{"compound": "RbSbSiO5", "space_group": "Immm", "method": "DFT (r2SCAN)", "mean atomic volume [Å^3/atom]": 15.0}